## methylated amorphous SiO2 as a model for SiOCH, with 2.8 Si–CH3 nm⁻² and 1.4 OH nm⁻², (dimethylamino)dimethyl(octyl)silane adsorbed, 2.90 nm² cell
transition-state theory on r2SCAN+rVV10 results
remark: not checked against measurements; one patch of a glass that a learned potential made; the slab may have a lower form
E_a(molecular desorption, 250 °C) in the Arrhenius rate law: 1.02 eV
log10 of the prefactor of molecular desorption in s⁻¹ at 250 °C: 20.9
log10(k_des/s⁻¹) for molecular desorption at 150 °C: 8.7
log10(k_des/s⁻¹) for molecular desorption at 250 °C: 11.1
log10(k_des/s⁻¹) for molecular desorption at 350 °C: 12.6

## amorphous HfO2 with 6.7 OH per nm², tetrakis(dimethylamido)hafnium adsorbed on a full inhibitor layer of 3-hexyne (bound by hexyne + H* → C6H11*; 2.5 per nm²), 1.19 nm² cell
transition-state theory on r2SCAN+rVV10 results
remark: not checked against measurements; one patch of a glass that a learned potential made; with estimated vibrations
E_a(molecular desorption, 250 °C) in the Arrhenius rate law: 0.66 eV
log10 of the prefactor of molecular desorption in s⁻¹ at 250 °C: 19.1
log10(k_des/s⁻¹) for molecular desorption at 150 °C: 11.2
log10(k_des/s⁻¹) for molecular desorption at 250 °C: 12.8

## amorphous Al2O3 surface bearing 7.2 OH groups per nm², bis(ethylcyclopentadienyl)ruthenium adsorbed on a full inhibitor layer of bis(dimethylamino)dimethylsilane (bound by SiMe2(NMe2)2 + H* → SiC4H12N* + C2H7N; 1.8 per nm²), 1.11 nm² cell
transition-state theory on HSE06-D3(BJ)//r2SCAN+rVV10 results
remark: not checked against measurements; one patch of a glass that a learned potential made; the slab has a lower form; with estimated vibrations
E_a(molecular desorption, 250 °C) in the Arrhenius rate law: 0.65 eV
log10(k_des/s⁻¹) for molecular desorption at 150 °C: 10.4
log10(k_des/s⁻¹) for molecular desorption at 250 °C: 11.9
log10(k_des/s⁻¹) for molecular desorption at 350 °C: 12.9

## hydroxylated monoclinic ZrO2 (-111) surface with a bridging OH density of 4.5 nm⁻², tricarbonyl(trimethylenemethane)ruthenium adsorbed on a full inhibitor layer of butanethiol (bound by BuSH + OH* → C4H9S* + H2O; 3.0 per nm²), less one molecule per cell,, 1.33 nm² cell
transition-state theory on r2SCAN+rVV10 results
remark: not checked against measurements; with estimated vibrations
E_a(molecular desorption, 250 °C) in the Arrhenius rate law: 0.92 eV
log10 of the prefactor of molecular desorption in s⁻¹ at 250 °C: 18.0
log10(k_des/s⁻¹) for molecular desorption at 150 °C: 7.0
log10(k_des/s⁻¹) for molecular desorption at 250 °C: 9.2
log10(k_des/s⁻¹) for molecular desorption at 350 °C: 10.6

## amorphous Si3N4 film surface with NH2 and NH site densities of 4.3 and 4.3 nm⁻², respectively, (cyclopentadienyl)tris(dimethylamido)hafnium adsorbed on a full inhibitor layer of 2,2,6,6-tetramethyl-3,5-heptanedione (enol) (bound by Hthd + NH2* → C11H19O2* + NH3; 1.7 per nm²), less one molecule per cell,, 1.16 nm² cell
transition-state theory on ωB97M-V//r2SCAN+rVV10 results
remark: not checked against measurements; one patch of a glass that a learned potential made; the reference layer relaxed to a lower form; the slab has a lower form; with estimated vibrations
E_a(molecular desorption, 250 °C) in the Arrhenius rate law: 0.96 eV
log10(k_des/s⁻¹) for molecular desorption at 150 °C: 7.7
log10(k_des/s⁻¹) for molecular desorption at 250 °C: 9.9
log10(k_des/s⁻¹) for molecular desorption at 350 °C: 11.3

## clean Ru(0001) surface, (ethylcyclopentadienyl)(pyrrolyl)ruthenium adsorbed on a full inhibitor layer of acetic acid (bound by AcOH → C2H3O2* + ½ H2; 7.6 per nm²), less one molecule per cell,, 1.57 nm² cell
transition-state theory on r2SCAN+rVV10 results
remark: not checked against measurements; with estimated vibrations
E_a(molecular desorption, 250 °C) in the Arrhenius rate law: 0.52 eV
log10 of the prefactor of molecular desorption in s⁻¹ at 250 °C: 18.0
log10(k_des/s⁻¹) for molecular desorption at 150 °C: 11.7
log10(k_des/s⁻¹) for molecular desorption at 250 °C: 12.9

## clean W(110) surface, HfI4 adsorbed on a full inhibitor layer of aniline (bound by aniline → C6H6N* + ½ H2; 2.0 per nm²), less one molecule per cell,, 1.48 nm² cell
transition-state theory on rev-vdW-DF2//r2SCAN+rVV10 results
remark: not checked against measurements; with estimated vibrations
E_a(molecular desorption, 250 °C) in the Arrhenius rate law: 4.07 eV
log10(k_des/s⁻¹) for molecular desorption at 150 °C: -29.7
log10(k_des/s⁻¹) for molecular desorption at 250 °C: -20.5
log10(k_des/s⁻¹) for molecular desorption at 350 °C: -14.2

## clean TiN(100) surface, MoO2Cl2 adsorbed on a full inhibitor layer of diethyl sulfide (bound by Et2S → C2H5S* + C2H5*; 2.2 per nm²), 1.78 nm² cell
transition-state theory on rev-vdW-DF2//r2SCAN+rVV10 results
remark: not checked against measurements; with estimated vibrations
E_a(molecular desorption, 400 °C) in the Arrhenius rate law: 2.42 eV
log10(k_des/s⁻¹) for molecular desorption at 250 °C: -4.2
log10(k_des/s⁻¹) for molecular desorption at 400 °C: 1.0
log10(k_des/s⁻¹) for molecular desorption at 550 °C: 4.3

## clean Mo(110) surface, GaCl3 adsorbed on a full inhibitor layer of aniline (bound by aniline → C6H6N* + ½ H2; 2.6 per nm²), less one molecule per cell,, 1.54 nm² cell
transition-state theory on r2SCAN+rVV10 results
remark: not checked against measurements; with estimated vibrations
E_a(molecular desorption, 250 °C) in the Arrhenius rate law: 1.67 eV
log10 of the prefactor of molecular desorption in s⁻¹ at 250 °C: 17.2
log10(k_des/s⁻¹) for molecular desorption at 150 °C: -2.7
log10(k_des/s⁻¹) for molecular desorption at 250 °C: 1.1
log10(k_des/s⁻¹) for molecular desorption at 350 °C: 3.7

## amorphous TiO2 surface bearing 4.1 OH groups per nm², MoO2Cl2 adsorbed on a full inhibitor layer of trimethoxy(propyl)silane (bound by Si(nPr)(OMe)3 + H* → SiC5H13O2* + CH4O; 2.0 per nm²), less one molecule per cell,, 1.46 nm² cell
transition-state theory on r2SCAN+rVV10 results
remark: not checked against measurements; one patch of a glass that a learned potential made; with estimated vibrations
E_a(molecular desorption, 400 °C) in the Arrhenius rate law: 1.23 eV
log10 of the prefactor of molecular desorption in s⁻¹ at 400 °C: 17.5
log10(k_des/s⁻¹) for molecular desorption at 250 °C: 5.6
log10(k_des/s⁻¹) for molecular desorption at 400 °C: 8.3
log10(k_des/s⁻¹) for molecular desorption at 550 °C: 9.9